DFT results

## ordered Cd0.5Zn0.5Te (P-4m2), temperature: 300, bands: hse06, carriers: electrons, doping: 19
strained cells' levels (r²SCAN, without spin-orbit coupling) results
deformation potential Ξ of the conduction band: 6.1 eV

## Th2Bi (I4/mmm)
anisotropic Eliashberg theory in r²SCAN results
anisotropic Migdal–Eliashberg critical temperature Tc calculated with r²SCAN: 0.0 K

## BaSnS2 (P21/c)
r²SCAN, of the electrons alone, at long wavelengths results
refraction index: 2.506
birefringence δ: 0.112

## K2CaH2I2 (I4/mmm)
hybrid DFT (HSE06) results
theoretical Eg^dir: 4.50 eV